{"formula": "Cs1 H4 Pd1 Rb1", "sg": "#47", "xc": "LC-ωPBE", "computed smallest direct gap [eV]": 7.808, "shear modulus (Hill average) [GPa]": 8.04, "Young's modulus (Hill average) [GPa]": 20.16, "Poisson's ratio (Hill average)": 0.253, "longitudinal speed of sound in a polycrystal [km/s]": 2.670, "transverse speed of sound in a polycrystal [km/s]": 1.535}